First-principles data

| Compound | Symmetry | Case | Functional | Work function [eV] |
|---|---|---|---|---|
| Sn2VSc | Pmn2_1, #31 | (100)-oriented surface, film 4.2 angstroms in thickness | GGA-PBEsol | 4.32 |